rev-vdW-DF2 gives a single Re adatom on clean AlN(10-10) (remark: the same calculation in r2SCAN+rVV10 missed its lab check on barriers; assumes that the spin changes freely along the path; functionals disagree on its spin) a hopping diffusion barrier in the easiest direction of 0.432 eV and a hopping diffusion barrier in the second easiest direction of 1.845 eV.
HSE06 (partly with r2SCAN force constants) + T-matrix and Boltzmann transport predicts that S incorporated on the N sublattice in beta-trisilicon tetranitride (site: N 2c (3-fold axis), charge state: -1, 1E20 defects/cc, w/o free-carrier scattering, directional avg.) (remark: the same calculation in r2SCAN missed its lab check on dopants that give free carriers; this method makes the pure crystal's conductivity far too high) has a lattice thermal conductivity at 300 K (with only the defect's mass change) of 167 W/(m K).
optB88-vdW//rev-vdW-DF2 predicts that SiH3CH3 on Ni/Si-terminated NiSi(111) with preadsorbed Cp (1.9 nm⁻²) (1.54 nm² of surface per periodic cell) (remark: the same calculation in rev-vdW-DF2 missed its lab check on clean surfaces; an adsorbed state may be short-lived; the clean surface's cell may differ in width) has a change in adsorption energy from the clean surface (positive if weaker) of -0.11 eV.
r2SCAN ΔSCF on r2SCAN+rVV10 geometries gives an O atom (in O2; bonded to O; accepting an H bond from N) of reacted O3 (split into O2 (on Si) and H2NO (with NH2 from the slab, with no bond to the surface)) on amorphous Si2N2O with 1.7 NH2, 3.4 OH and 3.4 NH per nm² (coverage 0.85 per nm²) (remark: not checked against measurements; one small patch, and a learned potential made the glass; the surface is metastable, as it has a lower form; other products may be lower; less sure, as electrons probably drifted into a level that the hole pulls down) a core-level O 1s binding-energy shift (relative to O bonded to 2 O in gaseous O3) of -10.28 eV and a final-state (screening) part of the O 1s shift (relative to O bonded to 2 O in gaseous O3) of -3.19 eV.
a mean-field microkinetic model on optB88-vdW//rev-vdW-DF2 (worse than guessing on published processes) gives thermal ALD of Pt on Pt(111) from Pt(CH3)3Cp, then O2, then H2 (doses: 10 Pa for 2 s then 100 Pa for 10 s then 100 Pa for 10 s, with 5 s purges) (remark: this model missed its lab check; the precursor already loosens a ligand as it lands; the model has no sink for the precursor's carbon, so any that stays limits growth; no growth of Pt, with solid C favoured; that may be false, as this functional puts deposition too far uphill) a net Pt growth per cycle (100 °C) of 0.14 atoms/nm².
rev-vdW-DF2//r2SCAN+rVV10 gives AsH3* on rutile TiO2(110) chlorinated with 2.6 on-top and 2.6 bridging Cl per nm² (molecularly adsorbed at 0.87 per nm²) (remark: not checked against measurements; depends on the slab's thickness) an adsorption energy (negative if bound) of -0.68 eV.
LAK on r2SCAN geometries predicts that a Zn atom (bonded to 4 O; 2.40 Å from the defect) at interstitial H (charge +1; as a hydroxyl; nearest metals Ga at 2.3 Å, Zn at 2.4 Å, Zn at 2.4 Å, Ga at 2.7 Å and Ga at 3.0 Å) in amorphous In-Ga-Zn oxide (In:Ga:Zn = 1:4:1) (remark: such values missed their lab check; a learned potential made the glass; the sign means little, as η is near 1) has a quadrupole coupling C_Q of ⁶⁷Zn of -28.5 MHz.
DD-PBE0 on HSE06 geometries predicts that F incorporated on the O sublattice complexed with C incorporated on the O sublattice in α-aluminium oxide (R-3c, #167) (charge +1, spin 1, about C1 symmetry, nucleus: Al with 4 O at 1.80 to 1.91 Å, 1 F at 1.97 Å and 1 C at 2.09 Å, 2.09 Å from the atom with the most spin) (remark: the ground state is unsure) has a quadrupole coupling eQVzz/h of ²⁷Al of 9.98 MHz and a net spin on the atom (in its Voronoi cell) of 0.076 electrons.
HSE06 on r2SCAN geometries gives a Ga atom (neighbours O at 1.89, 1.90, 2.08 and 2.12 Å; H at 1.63 Å; nearest metal Ga at 2.96 Å; 1.63 Å from the defect) at an O vacancy holding one H (charge -1; as H on metal; the missing O was bonded to 2 Ga and 1 Zn; nearest metals Ga at 1.6 Å, Zn at 1.8 Å, Ga at 3.1 Å, Zn at 3.4 Å and Ga at 3.5 Å) in amorphous gallium zinc oxide with an atomic Ga:Zn ratio of 2:1 (remark: such values missed their lab check; a learned potential made the glass; metals trap two of the electrons) a quadrupole coupling C_Q of ⁷¹Ga of -24.1 MHz and a field-gradient asymmetry η of 0.39.
HSE06-D3(BJ)//r2SCAN+rVV10 predicts that the reaction Al(CH3)2* + H* → AlCH3* + CH4(g) (elimination from an adsorbed fragment; the group's CH3 leaves with the other site's H) at two bonded surface atoms (In-H and N-Al(CH3)2) on otherwise adsorbate-free InN(10-10) surface (cell cross-section 1.61 nm² parallel to the surface) (remark: not checked against measurements; its electronic state is in doubt; the initial surface has a lower form; the surface rearranged as it relaxed) has a reaction energy (to the adsorbed products, before desorption) of 0.01 eV.
DD-r2SCAN predicts that Nb on Hf's site in monoclinic HfO2 (P21/c) (in its lowest form at each charge) (remark: not checked against measurements) has a lowest principal value of the elastic dipole (positive if it expands the crystal) (charge +1, Fermi level at the valence band top) of -8.8 eV, a middle principal value of the elastic dipole (positive if it expands the crystal) (charge +1, Fermi level at the valence band top) of -4.5 eV and a highest principal value of the elastic dipole (positive if it expands the crystal) (charge +1, Fermi level at the valence band top) of -3.0 eV.
r²SCAN gives an O atom (bonded to 2 Ga and 2 Zn; 3.98 Å from the defect) at an O vacancy holding one H (charge -1; as H on metal; the missing O was bonded to 1 In, 1 Ga and 1 Zn; nearest metals Ga at 1.8 Å, Zn at 2.1 Å, In at 2.6 Å, Zn at 3.0 Å and Ga at 3.2 Å) in amorphous oxide with a metal composition of In:Ga:Zn = 1:2:1 (remark: not checked against measurements; a learned potential made the glass; it may ionize in a larger cell; metals trap two of the electrons, and in HSE06 such forms are almost never as stable as charge +1; without the cell's charged background, about 0.2 eV higher per unit of positive charge; with the core hole its sign may differ) an initial-state O 1s binding-energy shift (relative to its element's mean in the defect-free film) of 0.17 eV and an initial-state O 1s binding-energy shift (relative to the same atom without the defect) of -0.40 eV.
r2SCAN on HSE06 geometries predicts that Ir at an interstitial site in 4H-carborundum (4H polytype, charge 0, spin 1/2, about C1 symmetry, nucleus: C with 3 Si at 1.77 to 2.08 Å and 1 Ir at 1.93 Å, with the most spin) has a net spin on the atom (in its Voronoi cell) of 0.359 electrons.
harmonic transition-state theory on RPBE//rev-vdW-DF2 predicts that the reaction SiH3N(CH3)2* → N(CH3)2* + SiH3* on Si-terminated MnP-type RhSi(011) (axes b < a < c) precovered with 7.6 Cl per nm² (1.58 nm² of surface per periodic cell) (remark: the layer rearranges into a higher form than its reference, and a lower one may exist; may be too fast, as any rise to the separated fragments isn't counted; the reactant is unbound in this method, so this means little) has a log10 of the forward rate constant in s⁻¹ (200 °C) of 7.9, a log10 of the forward rate constant in s⁻¹ (300 °C) of 8.7 and a log10 of the forward rate constant in s⁻¹ (400 °C) of 9.4.
rev-vdW-DF2 gives the reaction Ni(acac)2* → Ni(acac)* + acac* on Al-terminated NiAl(100) (acac: acetylacetonate) a Ni-O distance in the transition state (breaking bond) of 2.77 Å, a magnitude of the transition state's imaginary frequency (rigid slab) of 98 cm-1, a net Bader charge on the adsorbate in the transition state of -5.77 e and a zero-point correction to the forward barrier of -0.03 eV.
binary-encounter-Bethe (BEB) theory on G0W0 levels//ωB97X-D3(BJ) predicts that gaseous AgCl(PMe3) (name: chloro(trimethylphosphine)silver) (remark: not checked against measurements) has a peak total electron-impact ionization cross section of 22.7 Å² and an electron energy at the peak of the ionization cross section of 72 eV.